First-principles data

A Zn atom (bonded to 3 O at 1.95 to 2.07 Å; 2.0 Å from the defect's centre; 1.1 Å into the amorphous InGaZn4O7 from the interface) at N on O's site with added H (charge 0; 1.7 Å into the amorphous InGaZn4O7 from the interface) in a stack of a-Al2O3 on a-InGaZn4O7 was studied in DFT-HSE06 (remark: one small model of the interface; a lower structure may be missing), where its ground-state IAO charge of Zn equals 1.51 e.